Within HSE06, F on O's site next to interstitial H in alpha-quartz SiO2 [P3221] (charge -1, spin 1/2, about C1 symmetry, nucleus: F with 1 Si at 1.68 Å, part of the defect, 2.79 Å from the atom with the most spin) (remark: this charge is never the stable one; in a test radical the isotropic part was over 25% off the all-electron value) is found to have an isotropic part of the fluorine-19 hyperfine coupling of 38.6 MHz and an anisotropic ¹⁹F hyperfine constant b (A∥ = a + 2b) of 55.0 MHz. the gas-phase dissociative electron attachment e⁻ + In(OiPr) → In + OiPr⁻ was studied in CCSD(T)//ωB97X-D3(BJ) (remark: not checked against measurements), where its thermochemical threshold at 0 K equals 1.75 eV. A surface O atom (bonded to H and Si, and to Hf of the adsorbate; donating an H bond to O; level with the adsorbate-free surface's top heavy atom; one of 3 alike) beside intact adsorbed HfBr4 on OH/4H-SiC(0001) (1 OH on every top-layer Si) (θ = 1.02 nm⁻²) was studied in r2SCAN ΔSCF on r2SCAN+rVV10 geometries (remark: its lab check passed, but had no case like this; an idealized termination), where its O 1s core-electron binding energy (CEBE) from the adsorbate-free substrate's vacuum level on a scale anchored to one measured line equals 537.30 eV. An O atom (bonded to 3 In and 1 Zn; 3.01 Å from the defect) at an O vacancy holding one H (charge -1; as H on metal; the missing O was bonded to 1 In, 1 Ga and 2 Zn; nearest metals In at 1.4 Å, In at 2.1 Å, In at 2.1 Å, Zn at 3.0 Å and Ga at 3.4 Å) in a-InGaZnO (In:Ga:Zn = 4:2:3) was studied in r2SCAN (remark: such values missed their lab check; a learned potential made the glass; metals trap two of the electrons, and in HSE06 such forms are almost never as stable as charge +1), where its electric quadrupole coupling constant C_Q of the O-17 nucleus equals 1.97 MHz and its EFG asymmetry parameter η equals 0.62. Within transition-state theory on ωB97M-V//r2SCAN+rVV10, the reaction O-HfCl3* + H2O → O-HfCl2(OH)* + HCl (co-reactant's ligand exchange; following O-H* + HfCl4 → O-HfCl3* + HCl; the grafted Hf is bonded to one O and one OH of the surface) on amorphous HfO2 with an areal OH density of 6.7 groups/nm² (in-plane supercell area 1.19 nm²) (remark: r2SCAN+rVV10 missed its lab check on barriers; one patch of a glass that a learned potential made; the barrier may be largely the molecule's release from another site; the products lie above the transition state) is found to have a log10 of the number of barrier crossings per second per free site from the gas at 1 Torr, 200 °C of 0.5, a log10 of the number of barrier crossings per second per free site from the gas at 1 Torr, 300 °C of 0.8, a log10 of the number of barrier crossings per second per free site from the gas at 1 Torr, 400 °C of 1.0, a common logarithm of the rate constant in s⁻¹ for the adsorbed reactant to cross the barrier at 100 °C of -1.2, a common logarithm of the rate constant in s⁻¹ for the adsorbed reactant to cross the barrier at 200 °C of 1.7 and a common logarithm of the rate constant in s⁻¹ for the adsorbed reactant to cross the barrier at 300 °C of 3.6. An O atom (bonded to C, and to Ru of the surface; O-C 1.24 Å, O-surface Ru 2.17 Å; one of 3 alike) of intact adsorbed W(CO)6 on bare RuAl (110) substrate (θ = 1.00 nm⁻²) was studied in r2SCAN on r2SCAN+rVV10 geometries (remark: at best metastable, as a reacted form is lower), where its ground-state q_Bader(O) equals -1.12 e, its Bader charge on core-ionised O, counting the hole's positive charge equals -0.76 e, its ΔN_Bader of the adsorbate (core-hole state minus ground state, overestimates charge transfer) equals 0.89 and its range of initial-state O 1s core-level shifts among like atoms (max − min) equals 0.18 eV. Within r2SCAN with a full core hole, an O atom (neighbours Zn at 1.94 Å (which has 5 O), Zn at 2.06 Å (4 O), In at 2.08 Å (5 O), In at 2.17 Å (5 O)) in amorphous InGaZnO4 (defect-free, quenched sample 1, 1 eV broadening, energy scale calibrated to ZnO's measured peak) (remark: not checked against measurements; a learned potential made the glass) is found to have an O K-edge absorption intensity at the top of peak 1 of 3 (as a cross section) of 0.86 Mb, an oxygen K-edge photoabsorption cross section at peak 2 of 3 of 0.77 Mb and an O K-edge XANES intensity at the top of peak 3 of 3 (as a cross section) of 0.77 Mb. Within r2SCAN+rVV10, the reaction Si-N + NH3 → Si-NH2 + H-N of one molecule with one Si-N bond in hydrogenated amorphous silicon nitride (a-SiN:H, 20 at.% H, Si44N62H26 supercell) (representative scissile bond of 1.75 Å, attacked Si center 4-fold coordinated by N, departing N 3-fold by Si, angled 116° and 125° from that bond) (remark: the glass is a bond-switching model; the attacked bond doesn't fully break) is found to have a change in zero-point energy from the isolated gas molecule and empty glass to the transition state of 0.01 eV and a reaction-energy zero-point correction ΔZPE (free gas and pristine glass as reference) of 0.14 eV. Al(CH3CH(CH2)CH3)2(CH3CH(CH3)O) adsorbed on Al-terminated γ-TiAl(110) was studied in detailed balance with unit sticking on optB88-vdW//rev-vdW-DF2 (remark: the same calculation in rev-vdW-DF2 missed its lab check on binding energies; some starts fell apart, so it may be short-lived), where its base-10 logarithm of the desorption rate constant in s⁻¹ at 200 °C equals -2.5, its base-10 logarithm of the desorption rate constant in s⁻¹ at 300 °C equals 1.4 and its base-10 logarithm of the desorption rate constant in s⁻¹ at 400 °C equals 4.0. an additional H atom in a-TiSi (averaged over structural models, ZPE neglected) was studied in PBEsol on rescaled r2SCAN geometries (remark: not checked against measurements; for H in metallic glasses such barriers are mostly above the measured ones; a learned potential made the glass), where its per-atom permeation barrier relative to gaseous H2 equals 0.46 eV and its diffusion activation energy equals 1.11 eV. Within r2SCAN, an O atom (bonded to 1 In and 3 Zn at 1.90 to 2.21 Å) in a-InGaZnO (In:Ga:Zn = 5:1:3) (quenched, defect-free, sample ID 1) (remark: such values missed their lab check; a learned potential made the glass) is found to have an electric quadrupole coupling constant C_Q of the O-17 nucleus of -2.51 MHz and an EFG asymmetry parameter η of 0.88. Within transition-state theory on rev-vdW-DF2//r2SCAN+rVV10, the reaction [C5H7O2]* + HfCpCl3 → Cl* + [C5H7O2]Hf(C5H5)Cl2* (HfCpCl3 = trichloro(cyclopentadienyl)hafnium) at a full inhibitor layer of acetylacetone (enol) (bound by Hacac → C5H7O2* + ½ H2; 2.7 per nm²) on clean (111) facet of Cu (1.48 nm² surface unit cell, gas-phase pressure of 10 Pa) (remark: not checked against measurements; a product has no bond to the surface, and might desorb; from a constrained structure, not a true saddle; the top may be a constrained point on the way into the layer; with estimated vibrations) is found to have a log10 of the backward rate constant (s⁻¹) at 250 °C of -7.9. Within ωB97M-V/SMD//B3LYP-D4, the third intermediate in the aqueous cleavage of the Si-Si bond of SiF-Si at a corner of a ten-atom cage cut from silicon and capped with H, as on a (111) face (a cluster model of silicon) by F⁻ (3 further explicit waters, etchant at 1 mol/L, associative path; at this point: with the bond broken and a new group on the center) is found to have a q_IAO(central Si) of 1.16 e, an IAO-derived partial atomic charge on the Si being displaced of -0.30 e and a bond order (Wiberg) of the new Si–O linkage of 0.37. Interstitial Si in RhSi [Pnma] was studied in RPBE + defect scattering theory (remark: not checked against measurements; only the initial slope, as a whole at.% may add far less; may not be converged with the cell's size; may depend on the cell's size), where its average residual resistivity per at.% over crystal directions, dilute limit equals 205 μΩ cm per at.%. Within HSE06 (partly with r2SCAN force constants) + T-matrix and Boltzmann transport, the Be_Si defect in beta-trisilicon tetranitride (-2 charge state, 1 × 10²⁰ defects per cm³, at 300 K within the relaxation time approximation, excluding scattering by free carriers) (remark: the same calculation in r2SCAN missed its lab check on dopants that give free carriers; the defect's scattering is probably a little low; the change in the bonds probably reaches beyond the atoms calculated; this method makes the pure crystal's conductivity far too high) is found to have a cut-off frequency below which phonon modes account for 50% of the lattice heat conduction of 4.3 THz and a phonon MFP Λ at κ_cum/κL = 50% of 320 nm. the process CaF(g) + e⁻ → Ca⁺(g) + F(g) + 2e⁻ was studied in ωB97M-V//ωB97X-D3(BJ) (remark: not checked against measurements), where its thermochemical threshold at 0 K equals 11.50 eV.